gas-phase dissociative ionization e⁻ + ZnHEt → ZnH⁺ + C2H5 + 2 e⁻ by B2GP-PLYP-D3(BJ)//ωB97X-D3(BJ) (remark: not checked against measurements) => thermodynamic threshold energy at 0 K 10.68 eV
the gas-phase dissociative electron attachment e⁻ + SOBr → SBr⁻ + O by B2GP-PLYP-D3(BJ)//ωB97X-D3(BJ) (remark: not checked against measurements) => thermodynamic threshold energy at 0 K 2.13 eV
reaction HfCl2(g) + e⁻ → HfCl(g) + Cl⁻(g) by ωB97M-V//ωB97X-D3(BJ) (remark: not checked against measurements) => thermodynamic threshold energy at 0 K 1.67 eV
the gas-phase dissociative electron attachment e⁻ + TiClBr3 → TiBr3⁻ + Cl by B2GP-PLYP-D3(BJ)//ωB97X-D3(BJ) (remark: not checked against measurements) => thermodynamic threshold energy at 0 K 1.94 eV
the gas-phase ion-pair formation e⁻ + SiH3(nBu) → SiH3⁻ + nBu⁺ (rearranged) + e⁻ by PBE0-D3(BJ)//ωB97X-D3(BJ) (remark: not checked against measurements) => thermodynamic threshold energy at 0 K 9.18 eV
the gas-phase dissociative electron attachment e⁻ + Ta(vinyl)Cl4 → Ta(vinyl)Cl3⁻ (rearranged) + Cl by ωB97M-V//ωB97X-D3(BJ) (remark: not checked against measurements) => thermodynamic threshold energy at 0 K 1.49 eV
gas-phase ion-pair formation e⁻ + CuCl(C2Me2) → Cu(C2Me2)⁺ + Cl⁻ + e⁻, C2Me2: 2-butyne by ωB97M-V//ωB97X-D3(BJ) (remark: not checked against measurements) => thermodynamic threshold energy at 0 K 7.08 eV
gas-phase electron-impact dissociative ionization e + ZrCl2(NH2) → ZrCl2⁺ + NH2 + 2e by r2SCAN-D4//ωB97X-D3(BJ) (remark: not checked against measurements) => thermodynamic threshold energy at 0 K 11.62 eV
Cl-loss channel forming HfCl2Br⁻ in DEA to gaseous HfCl3Br by ωB97M-V//ωB97X-D3(BJ) (remark: not checked against measurements) => thermodynamic threshold energy at 0 K 3.86 eV
gas-phase ion-pair formation e⁻ + TiF4(NMe3) → TiF3(NMe3)⁺ + F⁻ + e⁻ by B2GP-PLYP-D3(BJ)//ωB97X-D3(BJ) (remark: not checked against measurements) => thermodynamic threshold energy at 0 K 8.65 eV
the gas-phase dissociative ionization e⁻ + SiH3(OEt) → SiH2(OEt)⁺ + H + 2 e⁻ by B2GP-PLYP-D3(BJ)//ωB97X-D3(BJ) (remark: not checked against measurements) => thermodynamic threshold energy at 0 K 10.66 eV
the gas-phase dissociative electron attachment e⁻ + SnCl3(NSi2H6) → SnCl2(NSi2H6) + Cl⁻ by r2SCAN-D4//ωB97X-D3(BJ) (remark: not checked against measurements) => thermodynamic threshold energy at 0 K -0.05 eV
the gas-phase dissociative ionization e⁻ + 4-ClC6H4NH2 → C6H4Cl (SMILES Clc1cc[c]cc1) + NH2⁺ + 2 e⁻, parent molecule: 4-chloroaniline by B2GP-PLYP-D3(BJ)//ωB97X-D3(BJ) (remark: this method's mean absolute error is over its lab check's limit) => thermodynamic threshold energy at 0 K 15.53 eV
gas-phase dissociative electron attachment e⁻ + MoMeCl3 → MoCl3⁻ + CH3 by PBE0-D3(BJ)//ωB97X-D3(BJ) (remark: not checked against measurements) => thermodynamic threshold energy at 0 K -0.13 eV
the gas-phase dissociative ionization e⁻ + IrCp(CO)(CNMe) → Ir(CO)(CNMe)⁺ + Cp + 2 e⁻, CNMe: methyl isocyanide by PBE0-D3(BJ)//ωB97X-D3(BJ) (remark: not checked against measurements; a ground state's spin is unsure) => thermodynamic threshold energy at 0 K 11.32 eV
gas-phase dissociative electron attachment e⁻ + MgCl(NHtBu) → MgCl⁻ + NHtBu by ωB97M-V//ωB97X-D3(BJ) (remark: not checked against measurements) => thermodynamic threshold energy at 0 K 1.73 eV
gas-phase dissociative electron attachment e⁻ + PhPO3H2 → C6H6O3P (SMILES [O]P(=O)(O)c1ccccc1) + H⁻, parent molecule: phenylphosphonic acid by r2SCAN-D4//ωB97X-D3(BJ) (remark: not checked against measurements) => thermodynamic threshold energy at 0 K 3.73 eV
reaction CHFI2(g) + e⁻ → CFI2(g) + H⁻(g) by CCSD(T)//ωB97X-D3(BJ) (remark: not checked against measurements) => thermodynamic threshold energy at 0 K 3.28 eV
gas-phase dissociative electron attachment e⁻ + GeMe3(acac) → GeMe3⁻ + acac, acac: acetylacetonato by r2SCAN-D4//ωB97X-D3(BJ) (remark: not checked against measurements) => thermodynamic threshold energy at 0 K 2.04 eV
reaction Si(SiH3)(g) + e⁻ → Si⁺(g) + SiH3⁻(g) + e⁻ by B2GP-PLYP-D3(BJ)//ωB97X-D3(BJ) (remark: not checked against measurements) => thermodynamic threshold energy at 0 K 9.21 eV
electron-impact fragmentation of BiBr2 gas into the cation BiBr⁺ and the atomic anion Br⁻ by CCSD(T)//ωB97X-D3(BJ) (remark: not checked against measurements) => thermodynamic threshold energy at 0 K 6.92 eV
the gas-phase dissociative electron attachment e⁻ + BMe2(NEt2) → BMe(NEt2) + CH3⁻ by PBE0-D3(BJ)//ωB97X-D3(BJ) (remark: not checked against measurements) => thermodynamic threshold energy at 0 K 4.30 eV
PCl2⁺ + O + 2e⁻ channel in electron ionization of gaseous POCl2 by B2GP-PLYP-D3(BJ)//ωB97X-D3(BJ) (remark: not checked against measurements) => thermodynamic threshold energy at 0 K 13.38 eV
the gas-phase ion-pair formation e⁻ + V(OiPr)3 → V(OiPr)2⁻ + OiPr⁺ (rearranged) + e⁻ by ωB97M-V//ωB97X-D3(BJ) (remark: not checked against measurements) => thermodynamic threshold energy at 0 K 8.63 eV